| Crystal | Symmetry | Functional | Result |
|---|---|---|---|
| Pd2Y3 | No. 127 | SevenNet-l3i5 (machine-learned potential) | lowest optical phonon at the zone centre (negative if imaginary) 52.08 cm⁻¹ |
| NdSBr | No. 14 | HSE06 hybrid DFT | calculated band gap 3.36 eV |